Calculated properties

Compound	Space group	Method	Net magnetic moment [μB/atom]
Nb6BiSb	Fmmm, no. 69	DFT-r2SCAN	0.0
SrMnBi2	I4/mmm, no. 139	DFT-r2SCAN	0.0